Crystal	Case	Method	Voronoi atomic spin population ρ [electrons]
m-HfO$_{2}$	Nb$_\text{Hf}$-S$_\text{O}$ complex, charge 0, spin 1/2, on the O site with 3 Hf at a mean 2.08 Å, about C1 symmetry, nucleus: S with 1 Nb at 2.31 Å and 2 Hf at 2.38 to 2.53 Å, part of the defect, 2.31 Å from the atom with the most spin	PBEsol on HSE06 geometries	0.034